DFT results

gaseous CaH2⁻ (doublet, anion of: calcium dihydride) was studied in ωB97X-D3(BJ), where its central atom–ligand distance d(Ca–H) equals 2.100 Å and its θ(H–Ca–H) equals 119 deg.